Formula  Space group  Functional  Result
MoPt<sub>5</sub>Zn<sub>4</sub>  P4/mmm, No. 123  r2SCAN  Mo 4d projected DOS at the Fermi level (states/eV per Mo atom) 0.99; Pt 5d projected DOS at the Fermi level (states/eV per Pt atom) 0.22; Zn 3d projected DOS at the Fermi level (states/eV per Zn atom) 0.008
RuS  P4/nmm  r2SCAN+rVV10  Ru 4d projected DOS at the Fermi level (states/eV per Ru atom) 0.41; S 3p projected DOS at the Fermi level (states/eV per S atom) 0.14